DFT results

DFT (LDA) predicts that LaFAt2 [R3m] has an average volume per atom of 31.3 Å³/atom. PET-OMat-S (machine-learned potential) predicts that Ti2NiPd5 [I4/mmm] has a v_t (polycrystal) of 3.015 km/s and a Θ_D (elastic) of 409.6 K. GFN1-xTB (tight binding) predicts that In6NP4As [R3] has a wavenumber of the lowest-lying optical phonon at the Brillouin zone centre (negative if imaginary) of 41.70 cm^-1. hybrid DFT (HSE06) gives tetragonal lanthanum titanium aluminum carbide (La5TiAl2C2) [I4/mmm, No. 139] an average DOS within approximately ±0.4 eV of the Fermi level of 0.501 states/eV per atom, a Hill shear modulus of 46.61 GPa, a modulus of elasticity (Hill average) of 113.9 GPa, a highest zone-center phonon frequency of the computed cell of 551.2 cm^-1, a Hill-averaged Poisson ratio of 0.222 and a polycrystalline longitudinal elastic wave velocity v_l of 4.953 km/s.